| compound | space group | case | functional | remark | result |
|---|---|---|---|---|---|
| LaMg3 | Fm-3m | r2SCAN structure | r2SCAN + Boltzmann transport with a constant relaxation time | this method missed its lab check on Hall coefficients for a constant mean free path | ordinary weak-field Hall coefficient at 295 K (negative if electron-like) -2.99 ×10⁻¹⁰ m³/C |
| orthorhombic CaMgPb | No. 62 | r2SCAN structure, axes b < a < c | LAK + Boltzmann transport with a constant relaxation time | the same calculation in r2SCAN missed its lab check on Hall coefficients for a constant mean free path; its Fermi surface is small, so slight doping could change this greatly | ordinary weak-field Hall coefficient at 295 K (negative if electron-like) (field along a) 40.8 ×10⁻¹⁰ m³/C; ordinary weak-field Hall coefficient at 295 K (negative if electron-like) (field along b) 53.1 ×10⁻¹⁰ m³/C; ordinary weak-field Hall coefficient at 295 K (negative if electron-like) (field along c) 129 ×10⁻¹⁰ m³/C; ordinary weak-field Hall coefficient at 295 K (negative if electron-like) (averaged over directions) 74.3 ×10⁻¹⁰ m³/C |
| cubic Y4PdGa12 | No. 229 | r2SCAN structure | r2SCAN + Boltzmann transport with a constant mean free path | this method missed its lab check; the bands' parts of the mean Hall coefficient nearly cancel, so unequal scattering could change even its sign | ordinary weak-field Hall coefficient at 295 K (negative if electron-like) 7.13 ×10⁻¹⁰ m³/C |
| body-centered tetragonal indium | - | - | r2SCAN + Boltzmann transport with electron-phonon scattering | this method missed its lab check on Hall coefficients for a constant mean free path; the functionals disagree on the Hall coefficient's sign | ordinary weak-field Hall coefficient at 295 K (negative if electron-like) (field along a) 0.102 ×10⁻¹⁰ m³/C; ordinary weak-field Hall coefficient at 295 K (negative if electron-like) (field along c) 0.410 ×10⁻¹⁰ m³/C; ordinary weak-field Hall coefficient at 295 K (negative if electron-like) (averaged over directions) 0.204 ×10⁻¹⁰ m³/C; phonon-limited Hall mobility at 295 K (from the means over directions) 2.0 cm²/(V s) |
| hexagonal Laves phase MoBe2 | - | r2SCAN structure | HSE06 + Boltzmann transport with a constant relaxation time | the same calculation in r2SCAN missed its lab check on Hall coefficients for a constant mean free path; the mean Hall coefficient's sign depends on the scattering that is assumed | ordinary weak-field Hall coefficient at 295 K (negative if electron-like) (field along a) -4.97 ×10⁻¹⁰ m³/C; ordinary weak-field Hall coefficient at 295 K (negative if electron-like) (field along c) 2.13 ×10⁻¹⁰ m³/C; ordinary weak-field Hall coefficient at 295 K (negative if electron-like) (averaged over directions) -2.61 ×10⁻¹⁰ m³/C |
| thiospinel CuIr2S4 | Fd-3m | r2SCAN structure | PBEsol + Boltzmann transport with a constant mean free path | the same calculation in r2SCAN missed its lab check; the mean Hall coefficient's sign depends on the scattering that is assumed | ordinary weak-field Hall coefficient at 295 K (negative if electron-like) 2.95 ×10⁻¹⁰ m³/C |
| hexagonal V2GeC | No. 194 | r2SCAN structure | HSE06 + Boltzmann transport with a constant mean free path | the same calculation in r2SCAN missed its lab check; the mean Hall coefficient's sign depends on the scattering that is assumed | ordinary weak-field Hall coefficient at 295 K (negative if electron-like) (field along a) -2.07 ×10⁻¹⁰ m³/C; ordinary weak-field Hall coefficient at 295 K (negative if electron-like) (field along c) -1.91 ×10⁻¹⁰ m³/C; ordinary weak-field Hall coefficient at 295 K (negative if electron-like) (averaged over directions) -2.02 ×10⁻¹⁰ m³/C |
| tetragonal Zr2PdSb3 | No. 115 | r2SCAN structure | PBEsol + Boltzmann transport with a constant relaxation time | the same calculation in r2SCAN missed its lab check on Hall coefficients for a constant mean free path; a component's sign depends on the scattering that is assumed; so anisotropic that a polycrystal's value can lie far from the mean | ordinary weak-field Hall coefficient at 295 K (negative if electron-like) (field along a) 7.29 ×10⁻¹⁰ m³/C; ordinary weak-field Hall coefficient at 295 K (negative if electron-like) (field along c) -0.845 ×10⁻¹⁰ m³/C; ordinary weak-field Hall coefficient at 295 K (negative if electron-like) (averaged over directions) 4.58 ×10⁻¹⁰ m³/C |
| HfCuSi2 | P4/nmm | r2SCAN structure | r2SCAN + Boltzmann transport with a constant mean free path | this method missed its lab check | ordinary weak-field Hall coefficient at 295 K (negative if electron-like) (field along a) 6.46 ×10⁻¹⁰ m³/C; ordinary weak-field Hall coefficient at 295 K (negative if electron-like) (field along c) 1.57 ×10⁻¹⁰ m³/C; ordinary weak-field Hall coefficient at 295 K (negative if electron-like) (averaged over directions) 4.83 ×10⁻¹⁰ m³/C |
| hexagonal CaRh6As4 | No. 187 | r2SCAN structure | PBEsol + Boltzmann transport with a constant relaxation time | the same calculation in r2SCAN missed its lab check on Hall coefficients for a constant mean free path | ordinary weak-field Hall coefficient at 295 K (negative if electron-like) (field along a) -2.17 ×10⁻¹⁰ m³/C; ordinary weak-field Hall coefficient at 295 K (negative if electron-like) (field along c) 0.892 ×10⁻¹⁰ m³/C; ordinary weak-field Hall coefficient at 295 K (negative if electron-like) (averaged over directions) -1.15 ×10⁻¹⁰ m³/C |
| orthorhombic CaRhIn4 | No. 51 | r2SCAN structure, axes b < c < a | r2SCAN + Boltzmann transport with a constant relaxation time | this method missed its lab check on Hall coefficients for a constant mean free path | ordinary weak-field Hall coefficient at 295 K (negative if electron-like) (field along a) 7.92 ×10⁻¹⁰ m³/C; ordinary weak-field Hall coefficient at 295 K (negative if electron-like) (field along b) 11.2 ×10⁻¹⁰ m³/C; ordinary weak-field Hall coefficient at 295 K (negative if electron-like) (field along c) 7.35 ×10⁻¹⁰ m³/C; ordinary weak-field Hall coefficient at 295 K (negative if electron-like) (averaged over directions) 8.81 ×10⁻¹⁰ m³/C |
| tetragonal pentatungsten trisilicide | - | r2SCAN structure | HSE06 + Boltzmann transport with a constant relaxation time | the same calculation in r2SCAN missed its lab check on Hall coefficients for a constant mean free path; a component's sign depends on the scattering that is assumed | ordinary weak-field Hall coefficient at 295 K (negative if electron-like) (field along a) -2.06 ×10⁻¹⁰ m³/C; ordinary weak-field Hall coefficient at 295 K (negative if electron-like) (field along c) 2.00 ×10⁻¹⁰ m³/C; ordinary weak-field Hall coefficient at 295 K (negative if electron-like) (averaged over directions) -0.708 ×10⁻¹⁰ m³/C |
| monoclinic Re3P4 | No. 12 | r2SCAN structure, axes b < c < a | LAK + Boltzmann transport with a constant mean free path | the same calculation in r2SCAN missed its lab check; the mean Hall coefficient's sign depends on the scattering that is assumed; so anisotropic that a polycrystal's value can lie far from the mean | ordinary weak-field Hall coefficient at 295 K (negative if electron-like) (averaged over directions) -0.595 ×10⁻¹⁰ m³/C |
| rhombohedral Mo3S3Br | No. 148 | r2SCAN structure | r2SCAN + Boltzmann transport with a constant relaxation time | this method missed its lab check on Hall coefficients for a constant mean free path; a component's sign depends on the scattering that is assumed | ordinary weak-field Hall coefficient at 295 K (negative if electron-like) (field along a) 4.47 ×10⁻¹⁰ m³/C; ordinary weak-field Hall coefficient at 295 K (negative if electron-like) (field along c) 2.51 ×10⁻¹⁰ m³/C; ordinary weak-field Hall coefficient at 295 K (negative if electron-like) (averaged over directions) 3.82 ×10⁻¹⁰ m³/C |
| hexagonal CaHg2 | No. 191 | - | RPBE + Boltzmann transport with electron-phonon scattering | the same calculation in r2SCAN missed its lab check on Hall coefficients for a constant mean free path | ordinary weak-field Hall coefficient at 295 K (negative if electron-like) (field along a) 0.779 ×10⁻¹⁰ m³/C; ordinary weak-field Hall coefficient at 295 K (negative if electron-like) (field along c) 1.63 ×10⁻¹⁰ m³/C; ordinary weak-field Hall coefficient at 295 K (negative if electron-like) (averaged over directions) 1.06 ×10⁻¹⁰ m³/C; phonon-limited Hall mobility at 295 K (from the means over directions) 3.2 cm²/(V s) |
| CsCl-type TiFe | - | r2SCAN structure | PBEsol + Boltzmann transport with a constant relaxation time | the same calculation in r2SCAN missed its lab check on Hall coefficients for a constant mean free path | ordinary weak-field Hall coefficient at 295 K (negative if electron-like) 5.50 ×10⁻¹⁰ m³/C |
| tetragonal LiIrSn4 | No. 140 | r2SCAN structure | PBEsol + Boltzmann transport with a constant mean free path | the same calculation in r2SCAN missed its lab check; the mean Hall coefficient's sign depends on the scattering that is assumed; so anisotropic that a polycrystal's value can lie far from the mean | ordinary weak-field Hall coefficient at 295 K (negative if electron-like) (field along a) -5.06 ×10⁻¹⁰ m³/C; ordinary weak-field Hall coefficient at 295 K (negative if electron-like) (field along c) -12.8 ×10⁻¹⁰ m³/C; ordinary weak-field Hall coefficient at 295 K (negative if electron-like) (averaged over directions) -7.65 ×10⁻¹⁰ m³/C |
| beta-Pd2As | - | r2SCAN structure | HSE06 + Boltzmann transport with a constant mean free path | the same calculation in r2SCAN missed its lab check | ordinary weak-field Hall coefficient at 295 K (negative if electron-like) (field along a) 0.125 ×10⁻¹⁰ m³/C; ordinary weak-field Hall coefficient at 295 K (negative if electron-like) (field along c) 0.335 ×10⁻¹⁰ m³/C; ordinary weak-field Hall coefficient at 295 K (negative if electron-like) (averaged over directions) 0.195 ×10⁻¹⁰ m³/C |
| hexagonal Li2Ni12P7 | No. 174 | r2SCAN structure | LAK + Boltzmann transport with a constant relaxation time | the same calculation in r2SCAN missed its lab check on Hall coefficients for a constant mean free path; a component's sign depends on the scattering that is assumed; so anisotropic that a polycrystal's value can lie far from the mean | ordinary weak-field Hall coefficient at 295 K (negative if electron-like) (field along a) 6.35 ×10⁻¹⁰ m³/C; ordinary weak-field Hall coefficient at 295 K (negative if electron-like) (field along c) -2.12 ×10⁻¹⁰ m³/C; ordinary weak-field Hall coefficient at 295 K (negative if electron-like) (averaged over directions) 3.53 ×10⁻¹⁰ m³/C |
| BaSi | Cmcm | r2SCAN structure, axes c < a < b | LAK + Boltzmann transport with a constant relaxation time | the same calculation in r2SCAN missed its lab check on Hall coefficients for a constant mean free path; the mean Hall coefficient's sign depends on the scattering that is assumed; so anisotropic that a polycrystal's value can lie far from the mean | ordinary weak-field Hall coefficient at 295 K (negative if electron-like) (field along a) -46.1 ×10⁻¹⁰ m³/C; ordinary weak-field Hall coefficient at 295 K (negative if electron-like) (field along b) 211 ×10⁻¹⁰ m³/C; ordinary weak-field Hall coefficient at 295 K (negative if electron-like) (field along c) -19.6 ×10⁻¹⁰ m³/C; ordinary weak-field Hall coefficient at 295 K (negative if electron-like) (averaged over directions) 48.5 ×10⁻¹⁰ m³/C |
| Cu2HfIn | Fm-3m | r2SCAN structure | HSE06 + Boltzmann transport with a constant relaxation time | the same calculation in r2SCAN missed its lab check on Hall coefficients for a constant mean free path | ordinary weak-field Hall coefficient at 295 K (negative if electron-like) -2.25 ×10⁻¹⁰ m³/C |
| CrB-type HfAl | - | axes a < c < b | RPBE + Boltzmann transport with electron-phonon scattering | the same calculation in r2SCAN missed its lab check on Hall coefficients for a constant mean free path; so anisotropic that a polycrystal's value can lie far from the mean | ordinary weak-field Hall coefficient at 295 K (negative if electron-like) (field along a) 11.1 ×10⁻¹⁰ m³/C; ordinary weak-field Hall coefficient at 295 K (negative if electron-like) (field along b) 0.563 ×10⁻¹⁰ m³/C; ordinary weak-field Hall coefficient at 295 K (negative if electron-like) (field along c) 1.83 ×10⁻¹⁰ m³/C; ordinary weak-field Hall coefficient at 295 K (negative if electron-like) (averaged over directions) 4.50 ×10⁻¹⁰ m³/C; phonon-limited Hall mobility at 295 K (from the means over directions) 16 cm²/(V s) |
| rhombohedral Bi2Ge3Te6 | No. 160 | r2SCAN structure | r2SCAN + Boltzmann transport with a constant mean free path | this method missed its lab check; without dispersion, so weakly bound layers or chains may lie too far apart; its Fermi surface is small, so slight doping could change this greatly; it has a gap, or nearly one, in some functional, so may be no metal; a component's sign depends on the scattering that is assumed | ordinary weak-field Hall coefficient at 295 K (negative if electron-like) (field along a) -644 ×10⁻¹⁰ m³/C; ordinary weak-field Hall coefficient at 295 K (negative if electron-like) (field along c) 16.7 ×10⁻¹⁰ m³/C; ordinary weak-field Hall coefficient at 295 K (negative if electron-like) (averaged over directions) -424 ×10⁻¹⁰ m³/C |
| monoclinic Ir2Al9 | No. 14 | r2SCAN structure, axes a < b < c | PBEsol + Boltzmann transport with a constant mean free path | the same calculation in r2SCAN missed its lab check; a component's sign depends on the scattering that is assumed | ordinary weak-field Hall coefficient at 295 K (negative if electron-like) (averaged over directions) 3.17 ×10⁻¹⁰ m³/C |